## AlN(0001) with 75% F coverage relative to the top-layer Al sites, surface F atom (bonded to Al; accepting an H bond from S; level with the adsorbate-free surface's top heavy atom; one of 5 alike) beside intact adsorbed EtSH, coverage = 1.00/nm2
r2SCAN+rVV10 results
remark: the slab has an unscreened polarization field; a bond of the surface opens
fluorine–aluminum bond length: 1.67 Å
d(H···A) of the H-bond accepted from S: 1.86 Å

## hydroxyl-covered α-Al₂O₃(0001) bearing 5.1 bridging and 5.1 terminal OH per nm², F atom (bonded to Al of the surface; accepting an H bond from O) of reacted HF (split into F (on Al) and H2O (with OH from the slab, with no bond to the surface)), coverage = 0.73/nm2
r2SCAN+rVV10 results
remark: other products may be lower
F–Al bond length to the surface: 1.68 Å
d(H···A) of the H-bond accepted from O: 1.86 Å
vertical position with respect to the top non-H surface atom prior to adsorption: -0.1 Å